Calculated properties

r2SCAN meta-GGA predicts that trigonal RuBaSbO6 (P312, No. 149) (at a temperature of 300 K) has a phonon thermal conductivity along the a axis of 7.9 W/mK, a lattice thermal conductivity along the b axis of 7.9 W/mK and a lattice part of the thermal conductivity along c of 3.5 W/mK. r2SCAN meta-GGA predicts that orthorhombic PbCdK2 (Cmcm, No. 63) has a root mean square displacement (RMSD) of Pb along the crystallographic a axis at 298 K of 0.184 Å, a Pb rms displacement from equilibrium along b, ⟨u_b²⟩^(1/2), at 298 K of 0.143 Å and a u_rms,∥c(Pb, 298 K) of 0.158 Å.